Crystal & Space group & Method & Remark & Mixing enthalpy with respect to Imm2 In₂AlAs₂Sb and Imm2 In₂GaAs₂Sb [meV/atom] \\
\hline
AlAs₄GaIn₄Sb₂ & C2 & HSEsol & doubtful: it includes the strain energy of another functional's geometry & 0.642 \\